We ran DFT (r2SCAN) on ZnRhTeO6 (P-31c) and found that its absolute local spin moment on Rh including SOC is 0.44 Bohr magnetons and its net spin magnetic moment including spin–orbit interaction is 0.98 μB per formula unit.

We ran DFT (r2SCAN) on SmBi2O4Br (P4/mmm) and found that its occupation n_2p per O atom is 5.0, its VBM-referenced center of mass of the occupied O 2p partial DOS is -2.26 eV, its occupation n_4p per Br atom is 5.6 and its VBM-referenced center of mass of the occupied Br 4p partial DOS is -1.61 eV.

We ran DFT (r2SCAN) on Sc3Zr3NiTe2 (P-62m) and found that its real part of the relative permittivity at 633 nm is -0.33 and its ε2 at 633 nm is 16.

When K2RuW3O12 (R-3m) is calculated with DFT (r2SCAN), the m* of holes parallel to the (001) plane is 5.3 mₑ and the c-axis hole mass mh,c is 2.6 mₑ.